Computed values

1. HfZrW2N4O4 (Cm): PBEsol (remark: doubtful: the differences between the cells may be largely numerical noise or rounding) hole mass (harmonic mean over directions) 1.736 m_e
2. (11-20) BiLi2NbO6 surface (R-3, #148), 10.5 Å thick film: r2SCAN ionization energy 7.44 eV
3. (11-20) AsGaInN surface (P3m1, #156), 5.4 Å thick film: PBEsol electron affinity 4.58 eV
4. TiPtSe3Te, As substituting for Te in a sheet, 25% As: r2SCAN density of states within about 0.4 eV of the Fermi level 0.165 states/eV per atom
5. AlN, neutral interstitial aluminum (Al_i), 48-atom supercell, Al-rich conditions: SCAN (remark: doubtful: it includes the strain energy of another functional's geometry) formation energy 9.98 eV
6. BaHfO6SrTi (I-4, #82), antimony replacing titanium (Sb_Ti), 1/4 substitution: PBEsol (remark: doubtful: the moment doesn't fit the electron count, so bands are partly filled on this k-mesh) net spin moment of the cell 0.554 μB, largest spin moment on one atom 0.213 μB
7. bromellite (BeO), lithium replacing beryllium (Li_Be), doped with 12.5% lithium and biaxially strained by +2.4% in the (0001) plane: PBE theoretical gap between filled and empty levels 0.000 eV
8. (100) anatase-type O2Sn surface (I41/amd, #141), 8.0 Å thick film: r2SCAN electron affinity 5.01 eV; vs measured: O2Sn (P42/mnm): electron affinity 5 eV
9. Y2Sc2InGaN6 (C2): MACE-MPA-0 (machine-learned potential) bulk modulus 135 GPa
10. (001) GeRu2Si surface (P21, #4), 14.3 Å thick film: PBEsol surface energy 2.47 J/m²
11. rock-salt AgCl (Fm-3m): r2SCAN static dielectric constant 11.0; vs measured: static permittivity 11.15 (298 K)
12. Sn4S3Se5 (Cm): PBE+D3 formation energy -0.37 eV per atom
13. C3HfN3Nb3Ti2 (Cm, #8): LAK density of states within about 0.4 eV of the Fermi level 0.297 states/eV per atom
14. MgScSi8Zr6 (C2, #5): PBE formation energy -0.79 eV per atom
15. LiCu2Sn (P63/mmc), (10-10) surface, 10.9 Å film: PBE work function 4.34 eV
16. (110) chalcopyrite CuGaS2 surface (I-42d, #122), 5.6 Å thick film: PBEsol ionization energy 5.52 eV